The initial uptake of WCl5 after the inhibitor acetylacetone (enol) (100 Pa; a full layer wherever it stays) on bare W(110) versus amorphous Si3N4 with 4.3 NH2 and 4.3 NH per nm² (precursor at 10 Pa) was studied in transition-state theory on r2SCAN+rVV10 (no better than guessing on published processes) (remark: this method missed its lab check on sticking probabilities; first steps on ideal surfaces, not a film's selectivity; one patch of a glass that a learned potential made; the limits are for a further step that takes 1 s or no time; the slab has a lower form; this approach missed its lab check on selectivity; uptake on W(110) is rough), where its lower limit of log10 of the uptake rate on W(110) over that on Si3N4 (250 °C) equals -9.6, its lower limit of log10 of the uptake rate on W(110) over that on Si3N4 (400 °C) equals -11.4, its lower limit of log10 of the uptake rate on W(110) over that on Si3N4 (550 °C) equals 9.0, its upper limit of log10 of the uptake rate on W(110) over that on Si3N4 (250 °C) equals -3.9, its upper limit of log10 of the uptake rate on W(110) over that on Si3N4 (400 °C) equals -4.0 and its upper limit of log10 of the uptake rate on W(110) over that on Si3N4 (550 °C) equals 19.5.